{"formula": "amorphous SiO2 with 4.1 OH per nm²", "case": "band of the symmetric C-H stretch of CH3 bonded to Si (2 modes per cell) at the reacting site after the step O-H* + O-SiMe2(NMe2)* → (O)2SiMe2* + HNMe2 (earlier: SiMe2(NMe2)2 binds at O-H and loses NMe2 as HNMe2), 1.5 nm² cell", "xc": "rev-vdW-DF2", "remark": "not checked against measurements; one small patch, and a learned potential made the glass; the product may have lower forms", "infrared band strength per cell for out-of-plane polarisation [km/mol]": 0.5}
{"formula": "β-Si3N4(0001) covered with NH2 (6.0 nm⁻²) and NH (6.0 nm⁻²)", "case": "band of the symmetric N-H stretch of hydrogen-bonded NH2 bonded to two Si (one mode per cell) at the reacting site after the step N-MoF5* + NH3 → N-MoF4(NH2)* + HF (earlier: MoF6 binds at N-H and loses F as HF; one surface proton had also moved), 1.5 nm² cell", "xc": "GGA-PBEsol", "remark": "not checked against measurements; the product may have lower forms; rough, from few k-points", "infrared band strength per cell, summed over the two in-plane axes [km/mol]": 1200}
{"formula": "(2×1) reconstruction of clean Si(001)", "case": "band of the Ge-Si stretch of SiH3 bonded to Ge (mixed with the motion of the slab's own bonds; one mode per cell) at the reacting site after the step SiH4(g) → SiH3* + H* (at neighbouring atoms of two dimers in one row (bare Si and bare Ge)), 2.4 nm² cell", "xc": "GGA-PBEsol", "remark": "not checked against measurements; the product may have lower forms", "infrared band strength per cell for out-of-plane polarisation [km/mol]": 0.0}
{"formula": "bare monoclinic HfO2(-111)", "case": "band of the symmetric Si-C stretch of CH3 bonded to Si (one mode per cell) at the reacting site after the step SiMe3(NMe2) → SiMe3* + NMe2*, 1.3 nm² cell", "xc": "GGA-PBEsol", "remark": "not checked against measurements; the product may have lower forms; rough, from few k-points", "infrared band strength per cell, summed over the two in-plane axes [km/mol]": 0.3}
{"formula": "bare (0001)-oriented Ru", "case": "band of the umbrella of CH3 bonded to Ru and Si (2 modes per cell) at the reacting site before the step Cl* + SiMe3* → SiMe3Cl (earlier: SiMe3Cl dissociates at its bond to Cl), 1.0 nm² cell", "xc": "GGA-PBEsol", "remark": "not checked against measurements", "infrared band strength per cell for out-of-plane polarisation [km/mol]": 8.2}
{"formula": "hydroxylated α-Al2O3(0001) surface with 15.3 bridging OH groups per nm²", "case": "band of the O-H stretch of weakly hydrogen-bonded OH bonded to two Al (3 modes per cell) at the reacting site after the step O-H* + MoCl5 → O-MoCl4* + HCl, 1.4 nm² cell", "xc": "rev-vdW-DF2", "remark": "not checked against measurements; the product may have lower forms", "infrared band strength per cell for out-of-plane polarisation [km/mol]": 270}
{"formula": "AlN(0001), with NH2 on three in four of the top Al atoms and NH3 on the rest", "case": "band of the Al-N stretch of NH2 bonded to Al (mixed with the motion of the slab's own bonds; the higher in wavenumber of 2 such; one mode per cell), 1.0 nm² cell", "xc": "GGA-PBEsol", "remark": "not checked against measurements; the slab has an unscreened polarization field; less sure, as it couples to atoms that were held", "infrared band strength per cell for out-of-plane polarisation [km/mol]": 200}